Computed values

formula; symmetry; system; theory; remark; result
NaNbSe2; P-6m2; -; HISS+SOC; -; "computed smallest direct gap 1.437 eV; shear modulus (Hill average) 40.87 GPa; Young's modulus (Hill average) 103.1 GPa; elastic constant C11 150.1 GPa; elastic constant C12 43.01 GPa; elastic constant C13 31.93 GPa"
ZrTi4Ir; C2/m; +2.25% biaxial strain in the (001) plane; DFT-HSE06; -; density of states within about 0.2 eV of the Fermi level 0.520 states/eV per atom
cubic perovskite TaSrO₃; Pm3̄m, #221; +4.5% biaxial strain parallel to (110), zero out-of-plane strain; v2-sregTM; -; computed band gap 0.00 eV
C₉H₉ClN₂O₂; P1̄, #2; under biaxial strain of +2.4% in the (001) plane; DFT (LDA); -; electron effective mass 2.66 m_e
ZnLaSi₂; P2₁/m, #11; -; SOGGA; -; density of states within about 0.2 eV of the Fermi level 0.357 states/eV per atom
InCo₇; Fm3̄m, #225; -; N12-SX; -; magnetic moment 1.30 μB/atom
Ag₆CaGe₂; P4/mmm, #123; under biaxial strain of -2% in the (001) plane; DFT-PBEsol; doubtful; energy relative to the unstrained cell 4.169 meV/atom
Ca₃SiO₅; I4/mcm, #140; -; mBJ; doubtful; electron effective mass 2.70 m_e
CrZrSb; Pnma, #62; [010] axis strained uniaxially by +1.6%; DFT-PBEsol; -; volume 18.8 Å³/atom
Sn₄Pd; Ccce, #68; [100] axis strained uniaxially by +1%; PBEsol+DMFT; -; "largest lasting moment of a d shell in the paramagnet 0.009 μB; largest instantaneous moment of a d shell 0.725 μB; mass enhancement of the quasiparticles 1.004"
Ga₂Ru; Fddd, #70; -; MS1; -; volume 13.9 Å³/atom
FeAc₂NaSe₆; Fm3̄m, #225; -; PET-OMat-S (machine-learned potential); -; volume 25.0 Å³/atom
C8H6N2O2S4; P-1; -; HSE06+D3(BJ); -; "computed smallest direct gap 1.906 eV; hole mass (harmonic mean over directions) 0.767 m_e"
AlRu₆Ti₅; Immm, #71; -; DFT-PBEsol; -; bulk modulus 232 GPa
MnCo5Ga2; I4/mmm; +1% biaxial strain in the (110) plane; DFT-r2SCAN; -; "density of states within about 0.2 eV of the Fermi level 0.333 states/eV per atom; spin polarisation near the Fermi level 17.62 %; largest spin moment on one atom 3.317 μB"
Li2PtIn; F-43m; -; vdW-DF-cx; -; "elastic constant C44 49.15 GPa; Poisson's ratio (Hill average) 0.356"